Simulation summary

compound, case, theory, remark, "core-level C 1s binding-energy shift (relative to C bonded to H, 2 C and Ru in gaseous RuCp2, after adding the adsorbate-free surface's work function) [eV]", "initial-state part of the C 1s shift (relative to C bonded to H, 2 C and Ru in gaseous RuCp2, after adding the adsorbate-free surface's work function) [eV]", "final-state (screening) part of the C 1s shift (relative to C bonded to H, 2 C and Ru in gaseous RuCp2, after adding the adsorbate-free surface's work function) [eV]"
bare Mo(110), "C atom (bonded to H and 2 C, and to Mo of the surface) of intact adsorbed RuCp2, coverage 0.89 per nm²", r2SCAN ΔSCF on r2SCAN+rVV10 geometries, "not checked against measurements; partly dissociated, with a bond stretched by over 18%", -1.56, 1.15, -2.71